Simulation summary

Crystal	System	Theory	Remark	Harmonic free energy of adsorption at 10 Pa and 200 °C [eV]	Harmonic free energy of adsorption at 10 Pa and 300 °C [eV]	Harmonic free energy of adsorption at 10 Pa and 400 °C [eV]
Ru(chd)(CO)3 adsorbed on Ru(10-15)	chd: 1,3-cyclohexadiene	RPBE//rev-vdW-DF2	the same calculation in rev-vdW-DF2 missed its lab check on binding energies; some starts fell apart, so it may be short-lived	0.26	0.61	0.95